Within r2SCAN meta-GGA, Hf4TaRu5 [P4/mmm] is found to have a Ta–Ru nearest-neighbor distance of 2.74 Å and a Hf–Ru nearest-neighbor distance of 2.78 Å.